| Formula | Symmetry | System | Functional | Remark | Result |
|---|---|---|---|---|---|
| ZrNi6Al | P4/mmm | - | MACE-MPA-0 (machine-learned potential) | without LO-TO splitting | highest optical phonon frequency at Γ 288 cm⁻¹ |
| TaHfSi2P2 | P4mm | - | BEEF-vdW | - | mean density of states in a window of roughly ±0.2 eV centred on E_F 0.212 states/eV per atom |
| Cu3AgRh2 | P4/mmm, No. 123 | - | HSE06 hybrid DFT | doubtful | elastic constant C44 80.41 GPa; Hill-averaged Poisson ratio 0.364; longitudinal acoustic velocity (polycrystalline average) 4.423 km s⁻¹; speed of sound (shear waves, polycrystal) 2.047 km s⁻¹; Debye temperature from elastic wave velocities 287.0 K |
| Al4RuCuCo6 | I4mm, No. 107 | - | PBEsol+SOC | - | magnetic moment per atom 0.57 μ_B/atom |
| K3Zn2F7 | I4/mmm | - | SCAN+rVV10 | - | calculated energy gap 4.75 eV |
| WAlLaO6 | P312, No. 149 | - | mBEEF | - | electron band mass 1.33 m_e |
| In2Ca2O5 | I-42m, No. 121 | - | r2SCAN meta-GGA | without LO-TO splitting | highest optical phonon frequency at Γ 668 cm⁻¹ |
| ordered V2Te0.25Se0.75 | I4mm, No. 107 | - | HSE06+D3(BJ) | - | ΔE_f -0.46 eV/atom |
| L12 PdCu3 | Pm-3m | - | HSE06 hybrid DFT | - | lowest zone-center optical phonon frequency (negative if imaginary) 143.0 cm⁻¹ |
| AgH4WNS4 | I-4, No. 82 | - | SCAN+rVV10 | - | volume per atom 16.5 Å³ per atom |
| ZrBaSi2O7 | C2, No. 5 | - | r2SCAN meta-GGA | - | theoretical density 4.440 g/cm^3; mean nearest-neighbor separation 1.748 Å; cell length a 7.191 Å; lattice parameter b 8.854 Å; cell parameter along the c axis 4.717 Å; angle β between the conventional lattice vectors a and c 98.85 ° |
| defect chalcopyrite Al2HgSe4 | - | - | DFT-LDA | - | ΔE_f -0.67 eV/atom |
| Mo2S2SeTe | P3m1 | - | optB88-vdW | - | volume per atom 20.9 Å³ per atom |
| ZnGeO3 | Amm2 | +0.8% uniaxial strain along [010] | r2SCANh | - | calculated E_g^dir 3.002 eV |
| ordered KAlSe1.5Te0.5 | C2, No. 5 | - | SevenNet-0+D3(BJ) (machine-learned potential) | - | bulk modulus K 26 GPa |
| Ru3NbTaZr | P4mm, No. 99 | - | OFR2 | doubtful: it includes the strain energy of another functional's geometry | ΔE_f -0.37 eV/atom |